Computed values

tetragonal Ac₃TlK₂Se₆ [#141] by r2SCAN+rVV10 -> net magnetic moment 0.0 μB/atom
L12 GaPt₃ by GGA-PBE -> net magnetic moment 0.0 μB/atom
trigonal Tl₂SiTeO₆ [#163] by r2SCAN+rVV10 -> net magnetic moment 0.0 μB/atom
triclinic ZrNa₂Ge₂O₇ [#2] by HSE06 hybrid DFT -> net magnetic moment 0.0 μB/atom
rhombohedral LuTlO₂ [#166] by r2SCAN meta-GGA -> net magnetic moment 0.0 μB/atom
CaIrO3-type sodium zinc fluoride by r2SCAN meta-GGA -> net magnetic moment 0.0 μB/atom
hexagonal PtLaGe [#194] by r2SCAN meta-GGA -> net magnetic moment 0.0 μB/atom
monoclinic U₄K₃O₁₂ [#12] by r2SCAN+U (remark: the magnetic order is undecided) -> net magnetic moment 0.1 μB/atom